Simulation summary

Calculations on orthorhombic SnGe2O6 [C222, No. 21] with MACE-MPA-0 (machine-learned potential) yield a formation energy of -1.65 eV per atom.